{"compound": "Mn3O4", "space_group": "I41/amd", "experiment": "ordered moment 3.25 μB (hausmannite, for Mn, 4.7 K, octahedral B' site)", "method": "PBE", "Mn spin moment [Bohr magnetons]": 3.74}
{"compound": "orthorhombic BiMn2O5", "space_group": "Pbam, No. 55", "method": "revPBE+D3", "remark": "D3 may have made this false", "Mn spin moment [Bohr magnetons]": 3.01}